Computed values

epsilon-Hf3N2; r²SCAN; E_form -1.61 eV/atom
AlCoLi3 (P4mm, No. 99); GGA-PBE; E_form -0.14 eV/atom
O4Rb4Sn (P-1, No. 2); r2SCANh; E_form -1.61 eV/atom
CdF4Fe (I4_1md, No. 109); r2SCAN+U; E_form -2.48 eV/atom
NaO3Sb (Im-3, No. 204); r²SCAN; E_form -1.73 eV/atom
CaCd4Mn2O8 (Immm, No. 71); r²SCAN; E_form -1.75 eV/atom
Cu5Li2S5 (R3m, No. 160), treated as non-magnetic; r²SCAN; E_form -0.57 eV/atom
AsCl5Mn4 (P2/m, No. 10); r2SCAN+U+rVV10; E_form -1.24 eV/atom